First-principles data

Calculations on the reaction O-Mn(EtCp)* + N2H4 → O-Mn(NHNH2)* + EtCpH (co-reactant's ligand exchange; following O-H* + Mn(EtCp)2 → O-Mn(EtCp)* + EtCpH; the grafted Mn is bonded to one O and one OH of the surface) on α-cristobalite SiO$_{2}$(101) surface with a single-silanol density of 4.9 nm⁻² (surface cell area 1.63 nm²) with transition-state theory on RPBE//r2SCAN+rVV10 (remark: r2SCAN+rVV10 missed its lab check on barriers) yield a log10 of the rate coefficient in s⁻¹ for crossing the barrier out of the adsorbed state at 300 °C of 5.3 and a log10 of the rate coefficient in s⁻¹ for crossing the barrier out of the adsorbed state at 400 °C of 6.3.